Calculated properties

At the r2SCAN meta-GGA level, an O atom (bonded to 2 In, 1 Ga and 1 Zn; 3.04 Å from the defect) at interstitial H (charge -1; as H on metal; nearest metals In at 1.8 Å, In at 2.3 Å, Ga at 3.2 Å, Zn at 3.5 Å and Ga at 3.5 Å) in low-density non-crystalline InGaZnO4 (mass density 5.53 g/cm³) (remark: such values missed their lab check; a learned potential made the glass; usually not the lowest form at this charge; the sign means little, as η is near 1) shows an oxygen-17 quadrupolar coupling C_Q of -2.38 MHz and a quadrupolar asymmetry parameter ηQ of 0.92.